Calculations on Cs2InCmI6 (space group Fm-3m) with r²SCAN+rVV10 yield a ΔE_hull of 60 meV per atom, a cohesive energy per atom of 3.11 eV per atom, a crystallographic density Dx of 4.61 g cm⁻³, a total magnetization of 7 μB per formula unit and a heat of formation with spin-orbit effects included of -1.384 eV per atom.

With r²SCAN, we obtain for V4Al41 intermetallic (space group F-43m) a G-modulus of 50.7 GPa, a Young's modulus E of 129 GPa, a Poisson's ratio ν of 0.28, a crystallographic density Dx of 2.95 g cm⁻³, an incompressibility K of 96.3 GPa and an elastic anisotropy (universal index) of 0.79.

With HSE, we obtain for the rubidium copper chloride RbCuCl3 (space group Pbcn) a calculated energy band gap of 2.76 eV.

With r²SCAN, we obtain for the calcium yttrium nickel germanide CaYNi2Ge4 (space group Amm2) a Ca 3d PDOS at EF (states/eV/Ca atom) of 0.21, an Y 4d PDOS at EF (states/eV/Y atom) of 0.43, a Ni 3d PDOS at EF (states/eV/Ni atom) of 0.43, a Ge 4s PDOS at EF (states/eV/Ge atom) of 0.045 and a Ge 4p PDOS at EF (states/eV/Ge atom) of 0.22.

Calculations on LaNiCuGa5 (space group Imm2) with r²SCAN yield a mean Bader charge on lanthanum atoms of 1.50 e, a mean Bader charge on nickel atoms of -0.66 e, a mean Bader charge on copper atoms of -0.55 e and a mean Bader charge on gallium atoms of -0.06 e.

With r²SCAN, we obtain for the calcium bismuth rhodium oxide CaBi2RhO6 (space group P21/c) a Ca 3d PDOS at EF (states/eV/Ca atom) of 0.029, a Bi 6s PDOS at EF (states/eV/Bi atom) of 0.032, a Bi 6p PDOS at EF (states/eV/Bi atom) of 0.050, a Rh 4d PDOS at EF (states/eV/Rh atom) of 1.15 and an O 2p PDOS at EF (states/eV/O atom) of 0.16.

With r²SCAN, we obtain for TiNb3Ga2 intermetallic (space group Cmmm) a Bader volume averaged over Ti sites of 11.3 Å3, a Bader volume averaged over Nb sites of 17.5 Å3 and a Bader volume averaged over Ga sites of 18.1 Å3.

Calculations on the lanthanum nickel phosphide La2NiP2 (space group P63/mmc) with r²SCAN yield a B0 of 96 GPa.

Calculations on TlInBrCl (space group R3m) with r²SCAN + spin-orbit coupling yield a valence-band spin splitting of 0.00 meV, a spin splitting of the conduction band of 120 meV and a k-linear conduction-band spin-splitting coefficient of 0.80 eV Å.

With r²SCAN, we obtain for Y2RuAl3 intermetallic (space group P63/mmc) a G-modulus of 65.6 GPa, a Young's modulus E of 163 GPa, a Poisson's ratio ν of 0.24, a crystallographic density Dx of 5.19 g cm⁻³, an incompressibility K of 104 GPa and an elastic anisotropy (universal index) of 0.15.

Calculations on the palladium platinum antimonide PdPt5Sb2 (space group Pbam) with r²SCAN yield a zz component of the Pd electric-field-gradient tensor in its principal axis system of -10.4 ×10²¹ V/m², a Pd-site field-gradient asymmetry parameter of 0.27, a magnitude of the Pd quadrupole coupling constant of 166 MHz, a highest nuclear quadrupole resonance frequency of palladium of 49.1 MHz, a zz component of the Sb electric-field-gradient tensor in its principal axis system of -7.85 ×10²¹ V/m² and a Sb-site field-gradient asymmetry parameter of 0.58.

Calculations on the radium scandium plutonium oxide Ra2ScPuO6 (space group Fm-3m) with r²SCAN+U yield a Bader volume averaged over Ra sites of 25.4 Å3, a Bader volume averaged over Sc sites of 8.5 Å3, a Bader volume averaged over Pu sites of 14.2 Å3 and a Bader volume averaged over O sites of 13.9 Å3.

With r²SCAN, we obtain for the calcium yttrium gallium nitride CaY2GaN (space group P4/mmm) an imaginary dielectric function ε2 (interband only) at 3 eV of 12 and an imaginary dielectric function ε2 (interband only) at 5 eV of 7.0.

Calculations on SrLaMnTaO6 (space group Pc) with r²SCAN+U yield a zz component of the Ta electric-field-gradient tensor in its principal axis system of -3.20 ×10²¹ V/m², a Ta-site field-gradient asymmetry parameter of 0.84, a magnitude of the Ta quadrupole coupling constant of 246 MHz and a highest nuclear quadrupole resonance frequency of tantalum of 48.7 MHz.

With r²SCAN, we obtain for Nb2Ni2Al intermetallic (space group Cmmm) a mean imaginary dielectric constant ε₂ due to interband transitions at wavelengths of 800 to 2500 nm of 37.

With r²SCAN, we obtain for Sc2HfCo (space group Cmcm) a ρ × λ (worst axis) of 84.6 ×10⁻¹⁶ Ω m².

Calculations on Hf3Zr3GeSb2 (space group P-62m) with r²SCAN yield a G-modulus of 67.9 GPa, a Young's modulus E of 173 GPa, a Poisson's ratio ν of 0.27, a crystallographic density Dx of 9.71 g cm⁻³, an incompressibility K of 128 GPa and an elastic anisotropy (universal index) of 0.04.

With r²SCAN, we obtain for the magnesium zirconium oxide Mg6ZrO8 (space group Fm-3m) a mean Bader charge on magnesium atoms of 1.75 e, a mean Bader charge on zirconium atoms of 2.54 e and a mean Bader charge on oxygen atoms of -1.63 e.

With r²SCAN+U shifted to the HSE06 gap, we obtain for Sr3Cr2MoO9 (space group P-3m1) a calculated absorption threshold measured from the band-gap energy of 0.33 eV, a photon energy at which the direct absorption coefficient reaches 10 μm⁻¹ of 2.89 eV, a direct absorption coefficient at 589 nm of 0.00 per μm and an ideal solar cell efficiency for a 0.5 μm thick absorber with direct absorption only of 8.8 %.

With r²SCAN, we obtain for NaPaOS2 (space group Cmcm) a heat of formation of -2.30 eV per atom.

With r²SCAN, we obtain for ScTiAu4 (space group P4/mmm) a magnitude of the Ti spin magnetic moment with spin-orbit coupling of 0.45 μ_B.

With r²SCAN+rVV10 shifted to the HSE06 gap, we obtain for NaAt·2H2O (space group P-1) a long-wavelength refractive index of 1.72, a high-frequency dielectric constant of 2.97, a 589 nm refractive index of 1.77, a Δn (long-wavelength limit) of 0.036, a refractive-index anisotropy at 589 nm of 0.043 and an Abbe number (νd) of 23.

Calculations on SrVMnP2 (space group I-4m2) with r²SCAN (remark: metallic, and in good metals electrons carry most of the heat) yield a K/μ of 1.74, a longitudinal wave velocity of 5.05 km/s, a vt of 2.88 km/s, a mean acoustic wave velocity of 3.20 km/s, a Debye temperature of 355 K and a κ_min of 0.84 W/mK.

Calculations on Na2Mn2TiSe6 (space group C2/m) with r²SCAN yield a heat of formation of -1.09 eV per atom.